Calculated properties

Calculations on the recoil ejection of ZnCl from the surface of reconstructed amorphous InGaZnO4 with OH, then OH replaced by Cl at 6.9 per nm² (single trajectory, E_recoil = 13.2 eV, ZnCl with its bridging ligands kicked collectively along the outward normal, 3 Zn–O + 1 Zn–Cl + 2 Cl–Zn bonds to the surface, Zn depth 1.70 Å below the top atom, cell area 1.16 nm², 0 K) with r2SCAN molecular dynamics (remark: a learned potential made the glass) yield a force pulling the ZnCl back (at 87.88 fs) of 2.20 eV/Å, a force pulling the ZnCl back (at 104.1 fs) of 2.17 eV/Å, a force pulling the ZnCl back (at 122.69 fs) of 1.91 eV/Å, a force pulling the ZnCl back (at 147.45 fs) of 1.79 eV/Å, a force pulling the ZnCl back (at 174.27 fs) of 0.88 eV/Å and a force pulling the ZnCl back (at 208.25 fs) of 0.32 eV/Å.